According to DD-RSH-CAM with spin-orbit coupling, Ba2SiS4 (P21/m) has a calculated excess of the least direct gap over the band gap by DD-RSH-CAM of 0.03 eV.
According to DD-RSH-CAM with spin-orbit coupling, BeCdSi₂P₄ (I4̄) has a calculated excess of the least direct gap over the band gap by DD-RSH-CAM of 0.01 eV.